DFT results

Q³ α-cristobalite SiO2(101) surface (4.9 SiOH nm⁻²), band of the bend of OH bonded to Si (mixed with the Si-O stretch of OH bonded to Si; motion of the slab's own bonds; one mode per cell) at the reacting site before the step O-SiMe3* + SiH(NMe2)3 → O-SiH(NMe2)2* + SiMe3(NMe2) (earlier: SiMe3(NMe2) binds at O-H and loses NMe2 as HNMe2), in-plane cell area of 1.6 nm² / GGA-PBEsol (remark: not checked against measurements) / infrared intensity (per cell, field normal to the surface) 5.2 km/mol
H-terminated Si(100)-(2×1) (one H per dimer atom), band of the symmetric Si-O stretch of O bonded to C and Si (the higher in wavenumber of 2 such; one mode per cell) at the reacting site after the step Si-H* + SiPh(OMe)3 → Si-SiPh(OMe)2* + MeOH, in-plane cell area of 1.2 nm² / rev-vdW-DF2 (remark: not checked against measurements; the product may have lower forms) / infrared intensity (per cell, field normal to the surface) 4.6 km/mol
bare tungsten (110) substrate, band of the skeletal bend at C bonded to O and three W (mixed with the W-C stretch of C bonded to O and three W; skeletal bend at W bonded to C, O and 10 W; one mode per cell) at the reacting site after the step Ru(dmbd)(CO)3 → Ru(dmbd)(CO)2* + CO* (dmbd = 2,3-dimethylbutadiene), in-plane cell area of 1.1 nm² / r2SCAN+rVV10 (remark: not checked against measurements; the product may have lower forms) / infrared intensity (per cell, field normal to the surface) 0.0 km/mol
β-Si3N4(0001) with 6.0 NH2/nm² and 6.0 NH/nm², band of the Si-N stretch of NH2 bonded to Hf and Si (2 modes per cell) at the reacting site after the step N-HfCl(NH2)2* + NH3 → N-Hf(NH2)3* + HCl (earlier: HfCl4 binds at N-H and loses Cl as HCl, then NH3 replaces the grafted group's Cl with NH2, releasing HCl (twice)), in-plane cell area of 1.5 nm² / GGA-PBEsol (remark: not checked against measurements; the product may have lower forms; less sure, as it couples to atoms that were held; rough, from few k-points) / infrared intensity (per cell, summed over both in-plane directions) 160 km/mol
AlN(10-10) passivated with one OH group on every outermost Al and one H atom on every outermost N, band of the N-H stretch of weakly hydrogen-bonded NH bonded to three Al (the lower in wavenumber of 2 such; one mode per cell) at the reacting site after the step O-H* + MoO2Cl2 → O-MoO2Cl* + HCl, in-plane cell area of 0.9 nm² / rev-vdW-DF2 (remark: not checked against measurements; the product may have lower forms) / infrared intensity (per cell, field normal to the surface) 28 km/mol
ruthenium(0001) carrying a quarter monolayer of oxygen in hcp hollows, (2×2), band of the C-H stretch of CH2 bonded to C and two Ru (the higher in wavenumber of 2 such; one mode per cell) at the reacting site after the step ZnEt2 → ZnEt* + Et*, in-plane cell area of 1.0 nm² / GGA-PBEsol (remark: not checked against measurements; the product may have lower forms) / infrared intensity (per cell, field normal to the surface) 0.0 km/mol
bare Mo(110), band of the antisymmetric W-Cl stretch of Cl bonded to Mo and W (one mode per cell) at the reacting site after the step WCl5 → WCl4* + Cl*, 1.1 nm² cell / r2SCAN+rVV10 (remark: not checked against measurements; the product may have lower forms) / infrared intensity (per cell, field normal to the surface) 0.0 km/mol
bare hexagonal La2O3(0001), band of the rock of CH3 bonded to N (mixed with the antisymmetric N-C stretch of CH3 bonded to N; the 3rd highest in wavenumber of 4 such; one mode per cell) at the reacting site after the step SiMe3(NMe2) → SiMe3* + NMe2*, 1.2 nm² cell / GGA-PBEsol (remark: not checked against measurements; the product may have lower forms) / infrared intensity (per cell, field normal to the surface) 0.3 km/mol